Computed values

Crystal	Space group	Method	Remark	Magnetic moment [Bohr magnetons per atom]
Sn₂Hg₂Sr	I4/mmm	r²SCAN	-	0.00
AlBiSr₂O₆	R3̄	rev-vdW-DF2	-	0.00
AlHg₂CuTe₄	I4̄2m	HSE	-	0.00
VTlO₃	Pbcm	r²SCAN	-	0.00
ZnYRbS₃	Cmcm	r²SCAN+rVV10	-	0.00
VSe2	P-3m1	GGA-PBEsol	the magnetic order is undecided	0.00
Cd₂CuI₅	P2₁/m	r²SCAN+rVV10	-	0.00
Pb₂Cs₃F₇	Cmc2₁	r²SCAN	-	0.00
PdMgH	P2₁3	r²SCAN	-	0.00
LiCl	P4₂/mnm	r²SCAN	-	0.00
AlPd₂Li₂	R3̄m	r²SCAN	-	0.00
TaO₄Cl	P2₁	r²SCAN	-	0.00
Tl6Si2O7	R-3	r²SCAN	-	0.00
ReTi₂C	I4mm	r²SCAN	-	0.00
ZnTlF₃	Pm3̄m	r²SCAN	-	0.00
Mg2Rh4TlSn	R-3m	r²SCAN	-	0.00
beta-ScO₂H	-	r²SCAN	-	0.00
NbS₂BrCl	P1̄	r²SCAN+rVV10	-	0.00
Bi₂CdRh₂Dy₂	P4̄m2	GGA-PBEsol	4f moments left out	0.00
RbClO₃	R3m	HSE	-	0.00
Mn₃GeS₄	Pm3̄m	r²SCAN+rVV10	-	0.00
Al₄Ir₃Os	Im3̄m	r²SCAN	-	0.00
Hg₂MgSr	Fm3̄m	r²SCAN	-	0.00
Nb2Pt	Cmmm	r²SCAN	-	0.00
AgNbO3	R-3	PBE0	-	0.00
MgAgAs-type SnAuSc	-	r²SCAN	-	0.00
Os₂TcZr₃	P3̄m1	r²SCAN	-	0.00
BiCsSe₂	P2₁/c	r²SCAN+rVV10	-	0.00
Ac₂O₂Te	Amm2	r²SCAN+rVV10	-	0.00
HfNI	P2₁/m	r²SCAN+D4	-	0.00
AlIn₂NaTe₄	I222	r²SCAN+rVV10	-	0.00
VTiH₄	P4/mmm	r²SCAN	-	0.29